Simulation summary

Nd-substituted polar orthorhombic ZrO₂ with Nd on 6.25% of cation sites and 1.56% of the O sites vacant to compensate it, stress-free, Zr₃₀Nd₂O₆₃ SQS supercell, one configuration
functional: r2SCAN+rVV10
ECN of Nd: 6.5
average bond length of Nd: 2.351 angstrom
ECN of Zr: 6.6
average bond length of Zr: 2.144 angstrom
ECN of O: 3.3
average bond length of O: 2.149 angstrom

neodymium-doped ZrO₂, monoclinic P21/c polymorph, 18.8% cation-site substitution, 4.69% of O sites vacant as compensation, stress-free, Zr₂₆Nd₆O₆₁ SQS supercell, one configuration
functional: r2SCAN+rVV10
ECN of Nd: 6.6
average bond length of Nd: 2.363 angstrom
ECN of Zr: 6.3
average bond length of Zr: 2.134 angstrom
ECN of O: 3.2
average bond length of O: 2.156 angstrom